DFT results

crystal & space group & system & method & result \\
\hline
trigonal TlGeP & P3m1 & - & PET-MAD-S 1.6 (machine-learned potential) & modulus of rigidity (Hill average) 27.28 GPa; VRH Young's modulus 70.53 GPa; elastic constant C11 93.76 GPa; elastic constant C12 38.03 GPa; elastic constant C13 31.77 GPa; elastic constant C33 121.6 GPa \\
VGeBi & I4mm & - & DFT-PBEsol & volume 18.8 Å^3/atom \\
Mg3Cd2ZnO6 & Amm2 & - & rVV10 & formation enthalpy -2.04 eV/atom \\
trigonal Hf3C2N & P-3m1 & +3.6% shear strain between [0001] and [1-100] & SevenNet-0 (machine-learned potential) & energy relative to the unstrained structure 7.402 meV atom⁻¹; shear stress 5.415 GPa \\
orthorhombic Hf2ZrN & Cmmm & +1.2% uniaxial strain along [010] & DFT-PBEsol & electronic DOS in a window of about ±0.2 eV centered on the Fermi energy 0.456 states/eV per atom; mean carrier speed at the Fermi energy 3.849 10⁵ m/s; energy relative to the unstrained structure 1.491 meV atom⁻¹; stress along the uniaxial loading direction (positive for tension) 2.351 GPa \\
cubic TiIrAgCu & F-43m & on the lattice of TiIrPdCu & rMS-RPBEl & electronic DOS in a window of about ±0.2 eV centered on the Fermi energy 0.581 states/eV per atom; mean carrier speed at the Fermi energy 4.536 10⁵ m/s \\
cubic LuNi4In & F-43m & - & SevenNet-0 (machine-learned potential) & volume 14.2 Å^3/atom \\
hexagonal AuAl & P-6m2 & - & DFT-r2SCAN & electronic DOS in a window of about ±0.2 eV centered on the Fermi energy 0.280 states/eV per atom; mean carrier speed at the Fermi energy 11.73 10⁵ m/s \\